Calculated properties

When vacant O site near the boundary between non-crystalline La$_2$O$_3$ and non-crystalline HfO$_2$ (0.5 Å into the amorphous La2O3 from interface 1, at a site bonded to 1 Hf + 3 La) is calculated with HSE (remark: one site in one model; the glass itself may hold the carrier; this method missed its lab check), the (0/-1) charge transition level above the VBM of amorphous La$_2$O$_3$ is 4.29 eV, the (0/-1) charge transition level below the CBM of amorphous La$_2$O$_3$ is 0.44 eV, the (0/-1) charge transition level above the VBM of amorphous HfO$_2$ is 4.97 eV, the (0/-1) charge transition level below the CBM of amorphous HfO$_2$ is 0.58 eV, the (-1/-2) charge transition level above the VBM of amorphous La$_2$O$_3$ is 4.56 eV and the (-1/-2) charge transition level below the CBM of amorphous La$_2$O$_3$ is 0.16 eV.

When interstitial O near the interface of amorphous La2O3 on amorphous SiO2 (4.8 Å into the amorphous SiO2 from interface 2, bonded to 1 O + 1 Si at charge 0, bonded to 2 Si at charge -2) is calculated with HISS (remark: one site in one model; includes a wider rearrangement of the stack; the defect moves or rebonds away from this site; not converged with the cell's size; its depth differs with its charge; the same calculation in HSE06 missed its lab check), the (0/-2) charge transition level above the VBM of amorphous La$_2$O$_3$ is 1.04 eV.